First-principles data

| Compound | Symmetry | Case | Method | Result |
|---|---|---|---|---|
| yttrium copper sulfide (YCuS2) | #62 | - | r2SCAN | calculated band gap 1.90 eV |
| yttrium niobium oxide (Y3NbO7) | #2 | (102) surface plane, terminated by O over O and O, from the bulk band edges | r2SCAN | electron affinity 3.33 eV |